DFT results

Task: estimate the PBEsol+D3(BJ) result for a NaK<sub>2</sub>I<sub>3</sub>(100) slab (Immm, no. 71) (9.5 Å thick film).
Answer: E<sub>vac</sub> − E<sub>CBM</sub> 2.2 eV

Q: What does DFT (PBEsol) give for a ZnMgSe<sub>2</sub>(100) slab (Pna2<sub>1</sub>, no. 33) (10.6 Å thick film)?
A: The E<sub>vac</sub> − E<sub>CBM</sub> is 3.8 eV.